{"compound": "RuCp2 adsorbed on Si(111), with one Cl on each top Si atom", "system": "coverage 0.87 per nm², intact", "method": "RPBE-D3//r2SCAN+rVV10", "remark": "not checked against measurements; the gap nearly closes, so it's sensitive to the cell and method", "adsorption energy, negative when adsorption is favourable [eV]": -0.43}
{"compound": "monoclinic hafnium(IV) oxide", "system": "carbon–copper complex (C_O–Cu_i), lowest-energy structure taken separately for each charge", "method": "r2SCAN", "remark": "the supercell may bias an open shell's anisotropy; not checked against measurements", "minimum principal component of the elastic dipole tensor for q = 0 (positive = expansive) [eV]": 10.1, "P2 (q = 0), elastic dipole tensor eigenvalue with P1 ≤ P2 ≤ P3 (positive for expansion) [eV]": 11.9, "highest principal component of the elastic dipole tensor, P_max (charge state 0, positive for expansion of the host) [eV]": 20.4}
{"compound": "Ir (iridium)", "system": "germanium–vacancy pair (GeIr–VIr), at the global minimum of its migration energy profile", "method": "r2SCAN", "remark": "the same calculation in PBEsol missed its lab check", "lowest eigenvalue of the elastic dipole tensor (positive for lattice expansion) [eV]": -11.9, "median of the three elastic dipole tensor eigenvalues (positive when the crystal tends to expand) [eV]": -11.0, "highest principal component of the elastic dipole tensor, P_max (positive for expansion of the host) [eV]": -10.5}
{"compound": "amorphous In-Ga-Zn-O (In:Ga:Zn = 1:3:2)", "system": "nearest metal to an H on metal at interstitial H (charge -1)", "method": "LAK ΔSCF on r2SCAN geometries", "remark": "not checked against measurements; a learned potential made the glass; without the cell's charged background, about 0.2 eV higher per unit of positive charge; some sites include a lasting rearrangement of the glass; most sites probably have a lower form", "lower end of the range of In 3d binding-energy shifts ΔEb at 4 In sites (zero at the In mean of the film without defects) [eV]": -0.57, "In 3d BE shift vs. the defect-free film's In mean (highest of 4 sites occupied by In) [eV]": 0.21}
{"compound": "Hf2In5 intermetallic", "space_group": "P4/mbm", "system": "after r2SCAN structural relaxation", "method": "HSE06 + Boltzmann transport with a constant mean free path", "remark": "the same calculation in r2SCAN missed its lab check; so anisotropic that a polycrystal's value can lie far from the mean", "apparent carrier conc. n_Hall at 295 K (from magnitude of avg. RH) [×10²² cm⁻³]": 0.889, "μH(295 K) per nm of mean free path [cm² V⁻¹ s⁻¹]": 3.20}
{"compound": "polar orthorhombic (Pca21) ZrO2 with Ti on 6.25% of the cation sites", "system": "(001) film at -2% biaxial strain, one quasi-random Zr30Ti2O64 cell, uniform polarization reversal with oxygen crossing the cation planes, through Pbcm", "method": "HSE06 on r2SCAN+rVV10 geometries", "calculated VBM–CBM gap (at the transition state) [eV]": 4.8}
{"compound": "neutral Al atom interacting with a neutral Y atom in vacuum", "system": "lowest-energy electronic solution found, head-on encounter, energy as ECM", "method": "scalar-relativistic ωB97M-V", "remark": "not checked against measurements", "minimum approach distance at an energy of 1000 eV [Å]": 0.507, "minimum approach distance at an energy of 3000 eV [Å]": 0.3319}
{"compound": "beta-Ga2O3", "space_group": "C2/m", "system": "Zn on Ga's site, tetrahedral Ga site, charge -1, no free-carrier scattering, 1e20 defects/cm³, axes b < c < a", "method": "PBEsol (partly with r2SCAN force constants) + T-matrix and Boltzmann transport", "remark": "the same calculation in r2SCAN missed its lab check on dopants that give free carriers; the defect's scattering is probably a little low", "a-axis phonon thermal conductivity at room temperature [W/(m K)]": 12.2, "b-axis lattice thermal conductivity κ_lat at room temperature [W/(m K)]": 20.2, "lattice contribution to the thermal conductivity normal to both the a and b axes at room temperature [W/(m K)]": 15.9}
{"compound": "NbAs (niobium monoarsenide)", "space_group": "I41md", "system": "free-standing 0.68 nm thick (112) film, Nb-terminated upper face, dissimilar lower face, 6 atomic layers", "method": "RPBE on rescaled r2SCAN geometries", "remark": "functionals differ widely on its moments", "electronic density of states at the Fermi energy, N(EF) [states/(eV atom)]": 0.432}
{"compound": "Si36O75H6 model of amorphous SiO2 with a 1:6 OH-to-Si ratio", "system": "reaction Si-O + HF → Si-F + H-O of one molecule with one Si-O bond, in the final state, for one site chosen for a low-lying TS (bond length 1.64 Å, attacked Si neighbors: 4 O, leaving O neighbors: 2 Si, Si–O–Si angle: 120°)", "method": "r2SCAN+rVV10", "remark": "the glass is a bond-switching model", "distance of the departing oxygen atom from the attacked silicon atom [Å]": 2.90, "Si(attacked)–F(molecule) distance [Å]": 1.59, "F(molecule)–H(transferred) distance [Å]": 2.01, "distance d(O–H) between the leaving and transferred atoms [Å]": 0.96}
{"compound": "first transition state in the aqueous cleavage of the Ge-O bond of GeCl2(OH)-OGeH3 (a cluster model of GeO2) by acid hydrolysis with H3O⁺", "system": "3 further explicit waters, etchant at 1 mol/L, associative path; at this point: Ge-O forms", "method": "B3LYP-D4/C-PCM", "interatomic distance r(Ge-O) for the bond to the departing group [Å]": 1.744, "abs(ν_imag) [1/cm]": 48, "forming Ge–O bond distance [Å]": 2.778, "angle between the incoming and leaving groups at the reaction center [degrees]": 76}
{"compound": "a free-standing (01-12) film of 8 cation layers cut from α (corundum, R-3c) Al2O3", "system": "indexed on a 4.8 × 4.8 × 13.0 Å cell, with 1 HF taken up on each face per 24 Å² cell", "method": "r2SCAN on r2SCAN+rVV10 geometries", "remark": "not checked against measurements; sensitive to the arrangement of H", "abs(E_vac(top face) − E_vac(bottom face)) [eV]": 0.00}